silicon in #227, F interstitial at the 90° Shockley partial dislocation, Burgers vector 1/6⟨112⟩, line along ⟨110⟩, glide plane (111), core structure: glide set, with the double-period reconstruction, one defect per 15.4 Å of line / DFT (r2SCAN) (remark: this method missed its lab check) / defect–dislocation binding energy for q = +1, positive for attraction 0.85 eV / defect–dislocation binding energy for q = -1, positive for attraction 1.12 eV
silicon carbide in #186, interstitial Si at the Si core of the Frank partial of vacancy type, 4H polytype, b = 1/4[0001], line direction ⟨11-20⟩, fault plane (0001), lowest-energy core found, one defect every 12.3 Å along the line / HSE06 on r2SCAN geometries (remark: the same calculation in r2SCAN missed its lab check in Si; the core shifts or is rebuilt, so it depends on the defects' spacing) / defect–dislocation interaction energy, attraction counted as positive, Fermi energy 0.59 eV above the valence band edge 5.03 eV / defect–dislocation interaction energy, attraction counted as positive, Fermi energy 2.27 eV above the valence band edge 7.43 eV